β-gallium oxide in C2/m, C–Hf complex (C<sub>O</sub>–Hf<sub>Ga</sub>) by DFT-r2SCAN → metastable E(+/0) - E<sub>VBM</sub> 2.39 eV, metastable E(0/-) - E<sub>VBM</sub> 2.27 eV
(110) cubic Pr₃InO surface in No. 221, terminated by a half layer of Pr, with PrInO beneath by DFT-r2SCAN → surface energy per unit area 1.2 J/m²
K2GeAs2 in Ibam, interstitial Ge, in the growth that favours it most by r2SCAN+rVV10 with HSE06 band edges → formation energy for E<sub>F</sub> in the middle of the band gap 1.70 eV
m-hafnium oxide, Sc–Y complex (Sc<sub>Hf</sub>–Y<sub>Hf</sub>) by DFT-r2SCAN → E(0/2-) - E<sub>VBM</sub> 0.33 eV
HfZr5N5 in C2/m by DFT-r2SCAN → density of states at the Fermi level with spin-orbit coupling 0.40 per eV per atom, SOC-corrected cohesive energy 7.05 eV/atom
CdHgTe<sub>2</sub> in P-4m2, (100)-oriented surface, top layer a half layer of HgTe, then CdTe, from the bulk band edges by DFT-HSE06 → electron affinity (EA) 4.8 eV
ZnGeAsP in Cc, Sb replacing Ge (Sb<sub>Ge</sub>) by r2SCAN with HSE06 band edges → PL FWHM (300 K, hole capture, initial charge 0) 0.26 eV
InAlS3 in Cmc21, (010) surface, ending in S over S and Al by r2SCAN+rVV10 → theoretical forbidden gap width at the crystal surface 2.49 eV
BaTl2 in P63/mmc, (0001) surface, ending in half a plane of Ba over Tl by DFT-r2SCAN → surface energy per unit area 0.6 J/m²
Cd<sub>2</sub>MgO<sub>3</sub> in Cmc2<sub>1</sub>, (310)-oriented surface, top layer O, then MgCd<sub>2</sub>O<sub>2</sub> by DFT-r2SCAN → out-of-plane displacement of outer oxygen atoms (positive away from the slab centre) -0.01 Å
NaRbO in P4/nmm, (100)-oriented surface, top layer a half layer of NaRbO, then NaRbO by DFT-r2SCAN → offset of occupied surface levels above the VB edge 0.14 eV, empty surface state depth below E<sub>C</sub> 1.66 eV, mean in-plane tensile surface stress 0.7 N/m
PtDyP in P-6m2, (10-11)-oriented surface, top layer Pt, then Dy and, on the other side, top layer P, then Dy by DFT-r2SCAN → surface energy averaged over both terminations 1.24 J/m², mean direction-averaged surface stress (tensile positive) 0.5 N/m
Ni<sub>12</sub>Ca<sub>2</sub>P<sub>7</sub> in P-6, (0001)-oriented surface, top layer CaNi<sub>6</sub>P<sub>3</sub>, then CaNi<sub>6</sub>P<sub>4</sub> by DFT-r2SCAN → work function 4.2 eV
AgK<sub>2</sub>Sb in Cmcm, Sn replacing Sb (Sn<sub>Sb</sub>) by DFT-HSE06 → E(+/0) - E<sub>VBM</sub> 0.17 eV, E<sub>CBM</sub> - E(+/0) 1.53 eV, E(0/-) - E<sub>VBM</sub> 1.01 eV, E<sub>CBM</sub> - E(0/-) 0.68 eV
w-aluminum nitride, Hf–Ti complex (Hf<sub>Al</sub>–Ti<sub>Al</sub>) by DFT-r2SCAN → pair binding energy (positive = bound) for (Hf<sub>Al</sub>–Ti<sub>Al</sub>)<sup>2+</sup> formed from Hf<sub>Al</sub><sup>+</sup> + Ti<sub>Al</sub><sup>+</sup> -0.50 eV, pair binding energy (positive = bound) for (Hf<sub>Al</sub>–Ti<sub>Al</sub>)<sup>+</sup> formed from Hf<sub>Al</sub><sup>+</sup> + Ti<sub>Al</sub><sup>0</sup> 0.27 eV, pair binding energy (positive = bound) for (Hf<sub>Al</sub>–Ti<sub>Al</sub>)<sup>0</sup> formed from Hf<sub>Al</sub><sup>0</sup> + Ti<sub>Al</sub><sup>0</sup> 1.06 eV, pair binding energy (positive = bound) for (Hf<sub>Al</sub>–Ti<sub>Al</sub>)<sup>-</sup> formed from Hf<sub>Al</sub><sup>0</sup> + Ti<sub>Al</sub><sup>-</sup> 1.07 eV
Ba4HfO6 in R-3c, (11-20) surface, ending in 2 Ba over 2 O, from the bulk band edges by DFT-r2SCAN → ionization potential (IP) 3.5 eV